Simulation summary

crystal  space group  system  functional  remark  result  measured
tin dioxide  P3221, no. 154  (0001) facet, t_film = 10.4 Å  HSEsol  -  E_vac − E_CBM 5.31 eV  SnO2 (P42/mnm): electron affinity = 4.8 eV
TiSi3C4  P3m1, no. 156  point defect P_C (site 4 of 4), 1 out of 16  PBE  doubtful  total spin moment per cell 0.002 μ_B; maximum atom-resolved spin moment 0.000 μ_B  -